Simulation summary

At the harmonic transition-state theory on r2SCAN+rVV10//rev-vdW-DF2 level, the reaction BHOC(CH3)(CHC(CH3)(O))* → acac* + BH* on Rh(211) (acac: acetylacetonate) (remark: the same calculation in rev-vdW-DF2 missed its lab check on barriers; a bond is so stretched that an adsorbate may be little more than its pieces; the slab's lower magnetic state isn't used; further bonds break past the saddle) shows a log10 of the forward rate constant in s⁻¹ at 200 °C of 7.7, a log10 of the forward rate constant in s⁻¹ at 300 °C of 8.6 and a log10 of the forward rate constant in s⁻¹ at 400 °C of 9.2. According to harmonic transition-state theory on RPBE//rev-vdW-DF2, the loss of one H atom from adsorbed CCHCHCHC to the Ir(211) surface, leaving CCHCHCC* and H* has a log10 of the forward rate constant in s⁻¹ at 200 °C of 5.0, a log10 of the forward rate constant in s⁻¹ at 300 °C of 6.5, a log10 of the forward rate constant in s⁻¹ at 400 °C of 7.5 and a log10 of the site-normalized backward rate constant in s⁻¹ at unit coverages, 300 °C of 4.4. At the harmonic transition-state theory on r2SCAN+rVV10//rev-vdW-DF2 level, the surface reaction CHCHCHCH* + O* ⟶ CHCHCHC* + OH* on the Ru(0001) slab (remark: the same calculation in rev-vdW-DF2 missed its lab check on barriers) shows a log₁₀(k1/s⁻¹), forward step, per site with θ = 1 for each adsorbed reactant, T = 200 °C of -2.6, a log₁₀(k1/s⁻¹), forward step, per site with θ = 1 for each adsorbed reactant, T = 300 °C of 0.2, a log₁₀(k1/s⁻¹), forward step, per site with θ = 1 for each adsorbed reactant, T = 400 °C of 2.2 and a log10 of the site-normalized backward rate constant in s⁻¹ at unit coverages, 300 °C of 3.3. According to harmonic transition-state theory on RPBE//rev-vdW-DF2, the reaction Si2H6* → 2 SiH3* on Si-terminated C49-TiSi2(021) (axes a < c < b) (remark: the path may rise further; only an estimate, as no saddle converged; further bonds break past the saddle; the reactant is unbound in this method, so this means little) has a log10 of the forward rate constant in s⁻¹ at 200 °C of 10.6, a log10 of the forward rate constant in s⁻¹ at 300 °C of 10.9 and a log10 of the forward rate constant in s⁻¹ at 400 °C of 11.1. According to harmonic transition-state theory on RPBE//rev-vdW-DF2, the splitting of adsorbed CH3CHCH into adsorbed CH2CHCH and one hydrogen adatom on the silicon-terminated (10-11) plane of hexagonal MoSi2 has a log10 of the forward rate constant in s⁻¹ at 200 °C of 1.1, a log10 of the forward rate constant in s⁻¹ at 300 °C of 3.2, a log10 of the forward rate constant in s⁻¹ at 400 °C of 4.6 and a log10 of the site-normalized backward rate constant in s⁻¹ at unit coverages, 300 °C of 4.3. At the harmonic transition-state theory on optB88-vdW//rev-vdW-DF2 level, CH3CNC* decomposition to CH3C* + CN* on an Ni-terminated δ-Ni2Si(100) slab with axes labelled so that b < a < c (remark: the same calculation in rev-vdW-DF2 missed its lab check on barriers) shows a log10 of the forward rate constant in s⁻¹ at 200 °C of 6.7, a log10 of the forward rate constant in s⁻¹ at 300 °C of 7.9, a log10 of the forward rate constant in s⁻¹ at 400 °C of 8.7 and a log10 of the site-normalized backward rate constant in s⁻¹ at unit coverages, 300 °C of 3.5. According to harmonic transition-state theory on optB88-vdW//rev-vdW-DF2, the reaction CHNH* → CH* + NH* on Al/Co-terminated CoAl(110) (remark: the same calculation in rev-vdW-DF2 missed its lab check on barriers) has a log10 of the forward rate constant in s⁻¹ at 200 °C of 4.1, a log10 of the forward rate constant in s⁻¹ at 300 °C of 5.7, a log10 of the forward rate constant in s⁻¹ at 400 °C of 6.8 and a log10 of the site-normalized backward rate constant in s⁻¹ at unit coverages, 300 °C of 2.6. At the harmonic transition-state theory on rev-vdW-DF2 level, Al(acac)* → Al* + acac* on the Mo(111) surface (acac: acetylacetonate) (remark: this method missed its lab check on barriers; DFT didn't follow the whole path) shows a log10 of the forward rate constant in s⁻¹ at 200 °C of 3.9, a log10 of the forward rate constant in s⁻¹ at 300 °C of 5.5, a log10 of the forward rate constant in s⁻¹ at 400 °C of 6.7 and a log10 of the site-normalized backward rate constant in s⁻¹ at unit coverages, 300 °C of 4.4.